PBE0-D3(BJ)//ωB97X-D3(BJ) predicts that the gas-phase ion-pair formation e⁻ + 1-C4H8 → C2H5⁺ + C2H3⁻ + e⁻ (parent molecule: 1-butene) (remark: not checked against measurements) has a thermochemical threshold at 0 K of 11.77 eV.